Simulation summary

* amorphous In-Zn oxide (In:Zn = 5:1), In atom (bonded to 5 O and 1 H; to 6 O without the defect; 1.90 Å from the defect) at an O vacancy holding one H (charge +1; as H on metal; the missing O was bonded to 2 In and 1 Zn; nearest metals Zn at 1.9 Å, In at 2.2 Å, In at 2.6 Å, Zn at 2.7 Å and In at 3.3 Å): LAK on r2SCAN geometries (remark: such values missed their lab check, which had only other elements; a learned potential made the glass; includes a lasting rearrangement of the glass) ¹¹⁵In NQCC (C_Q) -186 MHz